The band of the rock of CH3 bonded to C (mixed with the rock of CH2 bonded to C and N; the lower in wavenumber of 2 such; one mode per cell) at the reacting site after the step O-H* + Hf(NEtMe)4 → O-Hf(NEtMe)3* + HNEtMe on Ge(100)-(2×1), with one OH and one H on each dimer, and every OH on the same side of the row (1.3 nm² cell) was studied in DFT-PBEsol (remark: the product may have lower forms), where its harmonic wavenumber equals 776 cm-1.
A loss peak (mostly the bend of OH bonded to Hf and Si) in the infrared difference spectrum (after less before, reacting groups only, field normal to the surface, 20 cm-1 line width) of the step O-HfCl3* + O → O-HfOCl2* + Cl (earlier: HfCl4 binds at O-H and loses Cl as HCl) on α-cristobalite SiO2(101) with 4.9 single silanols per nm² (1.6 nm² cell) was studied in r2SCAN+rVV10 (remark: such values missed their lab check in r2SCAN+rVV10; the product may have lower forms), where its harmonic wavenumber equals 1136 cm-1.
The band of the C-C stretch of CH2 bonded to C and Si (mixed with the rock of CH3 bonded to C; C-C stretch of CH3 bonded to C; the lower in wavenumber of 2 such; one mode per cell) at the reacting site after the step N-H* + Si(nPr)Cl3 → N-Si(nPr)Cl2* + HCl on β-Si3N4(0001) with 6.0 NH2 and 6.0 NH per nm² (1.5 nm² cell) was studied in DFT-PBEsol (remark: such values missed their lab check in r2SCAN+rVV10; the product may have lower forms), where its harmonic wavenumber equals 889 cm-1.
The band of the bend of CH bonded to two C and Mo (the lower in wavenumber of 2 such; one mode per cell) at the reacting site before the step C5H5* → C5H4* + H* (earlier: Cp is adsorbed alone) on uncovered (110) face of molybdenum (1.1 nm² cell) was studied in rev-vdW-DF2 (remark: such values missed their lab check in r2SCAN+rVV10), where its harmonic wavenumber equals 663 cm-1.
Mg on Si's site next to Si on C's site in 4H-SiC [P63mc] (4H polytype, charge -1, C3v symmetry, local vibrational mode: the 2nd highest of 4, mostly of atoms other than the defect's Mg, 2-fold degenerate, in a phonon gap) was studied in PBEsol at r2SCAN's lattice (remark: its lab check passed, but had no case like this), where its harmonic wavenumber equals 693 cm-1.
The band of the antisymmetric C-H stretch of CH3 bonded to Ru and Si (2 modes per cell) at the reacting site before the step SiMe3* → SiMe2* + Me* (earlier: SiMe3(NMe2) dissociates at its bond to NMe2) on uncovered (0001) face of ruthenium (1.0 nm² cell) was studied in rev-vdW-DF2 (remark: such values missed their lab check in r2SCAN+rVV10), where its harmonic wavenumber (intensity-weighted mean) equals 3013 cm-1.
N on O's site next to a vacancy of La in hexagonal La2O3 [P-3m1] (charge +2, at a 4-fold site of O, C1 symmetry, local vibrational mode: the highest of 3, mainly a stretch of O-N) was studied in PBEsol at r2SCAN's lattice (remark: its lab check passed, but had no case like this), where its harmonic wavenumber equals 1322 cm-1.
The O_S-Cl_S associate in 2H-MoS2 [P63/mmc] (2H polytype, at the measured lattice, charge +1, C3v symmetry, local vibrational mode: the 2nd highest of 3, 2-fold degenerate) was studied in DFT-r2SCAN, where its harmonic wavenumber equals 507 cm-1, its harmonic wavenumber (from the fewer displacements used to compare functionals) equals 509 cm-1 and its harmonic wavenumber (¹⁸O in place of ¹⁶O at the defect's O) equals 482 cm-1.
The P_Si-N_O associate in ZrSiO4 [I41/amd] (charge -2, Cs symmetry, local vibrational mode: the highest of 3, mainly a stretch of P-N) was studied in HSE06 at r2SCAN's lattice (remark: its lab check passed, but had no case like this; may lie within the host's longitudinal optical band), where its harmonic wavenumber equals 1159 cm-1.
The band of the rock of CH3 bonded to Si (mixed with the bend of OH bonded to two Al; 4 modes per cell) at the reacting site before the step O-H* + O-SiMe2(NMe2)* → (O)2SiMe2* + HNMe2 (earlier: SiMe2(NMe2)2 binds at O-H and loses NMe2 as HNMe2) on hydroxylated α-Al2O3(0001) surface with 15.3 bridging OH groups per nm² (1.4 nm² cell) was studied in rev-vdW-DF2 (remark: such values missed their lab check in r2SCAN+rVV10), where its harmonic wavenumber (intensity-weighted mean) equals 785 cm-1.
The band of the symmetric Rh-O stretch of O bonded to three Rh (one mode per cell) at the reacting site after the step OMe* → O* + CH3* (earlier: OMe is adsorbed alone) on uncovered (111) face of rhodium (1.0 nm² cell) was studied in r2SCAN+rVV10 (remark: such values missed their lab check in r2SCAN+rVV10; the product may have lower forms), where its harmonic wavenumber equals 535 cm-1 and its harmonic wavenumber with D in place of H equals 535 cm-1.
The band of the rock of GeH3 bonded to Ir (mixed with the bend of IrH bonded to 9 Ir; 2 modes per cell) at the reacting site after the step GeH4 → GeH3* + H* on bare Ir(111) (1.0 nm² cell) was studied in rev-vdW-DF2 (remark: such values missed their lab check in r2SCAN+rVV10; the product may have lower forms), where its harmonic wavenumber (intensity-weighted mean) equals 444 cm-1.